{"formula": "HfCuNi3Zn", "sg": "R3m", "xc": "r2SCAN", "electronic DOS in a window of about ±0.2 eV centered on the Fermi energy [states/eV per atom]": 0.597}
{"formula": "NbRuCuAl", "sg": "F-43m", "xc": "HSE06", "electronic DOS in a window of about ±0.2 eV centered on the Fermi energy [states/eV per atom]": 0.732, "Fermi-surface average of v_F [10⁵ m/s]": 3.337, "Voigt–Reuss–Hill shear modulus [GPa]": 50.45, "VRH Young's modulus [GPa]": 139.7, "Poisson's ratio (Voigt–Reuss–Hill average)": 0.385}
{"formula": "Ca3PN3", "sg": "P4/mmm", "case": "on the lattice of Ca3BN3", "xc": "LDA", "electronic DOS in a window of about ±0.2 eV centered on the Fermi energy [states/eV per atom]": 0.422}
{"formula": "BaGaSi", "sg": "Pmmm", "xc": "rVV10", "electronic DOS in a window of about ±0.2 eV centered on the Fermi energy [states/eV per atom]": 0.496}
{"formula": "HfZrCO", "sg": "P4/mmm", "case": "on the lattice of HfZrCN", "xc": "r2SCAN", "electronic DOS in a window of about ±0.2 eV centered on the Fermi energy [states/eV per atom]": 0.347, "Fermi-surface average of v_F [10⁵ m/s]": 7.748}
{"formula": "ordered PbGe0.5Si3.5", "sg": "Imm2", "case": "on the lattice of Sn2GeSi7", "xc": "TASK", "electronic DOS in a window of about ±0.2 eV centered on the Fermi energy [states/eV per atom]": 0.023}
{"formula": "LuScSi", "sg": "I4/mmm", "xc": "HSE06", "electronic DOS in a window of about ±0.2 eV centered on the Fermi energy [states/eV per atom]": 0.693}
{"formula": "Co2PdPt5", "sg": "I4/mmm", "xc": "MS0", "electronic DOS in a window of about ±0.2 eV centered on the Fermi energy [states/eV per atom]": 1.437, "near-E_F spin polarization [%]": -54.56, "maximum site-projected spin moment [μB]": 2.264}
{"formula": "Ru2NiAl3", "sg": "P-3m1", "case": "+4.5% biaxial strain in the (0001) plane", "xc": "PBEsol", "electronic DOS in a window of about ±0.2 eV centered on the Fermi energy [states/eV per atom]": 0.253, "strain energy E_s [meV/atom]": 62.64, "⟨σ_∥⟩ (tension positive) [GPa]": 16.37}
{"formula": "FeB2", "sg": "P6/mmm", "case": "on the lattice of MoB2", "xc": "OFR2", "electronic DOS in a window of about ±0.2 eV centered on the Fermi energy [states/eV per atom]": 0.499, "Fermi-surface average of v_F [10⁵ m/s]": 3.552, "near-E_F spin polarization [%]": -15.90, "maximum site-projected spin moment [μB]": 2.900}
{"formula": "Pt2AuCu", "sg": "P4/mmm", "xc": "OFR2", "electronic DOS in a window of about ±0.2 eV centered on the Fermi energy [states/eV per atom]": 0.933, "Fermi-surface average of v_F [10⁵ m/s]": 4.124}
{"formula": "SnSTe", "sg": "C2/m", "case": "+1.6% biaxial strain in the (100) plane", "xc": "rVV10", "electronic DOS in a window of about ±0.2 eV centered on the Fermi energy [states/eV per atom]": 0.396, "strain energy E_s [meV/atom]": 3.293, "⟨σ_∥⟩ (tension positive) [GPa]": 1.026}